Calculated properties

Task: estimate the r2SCAN result for As incorporated on the Te sublattice in cubic zinc telluride [F4̄3m] (net charge -1 e).
Answer: on-site force constant of As (in any direction) 10.7 eV/Å²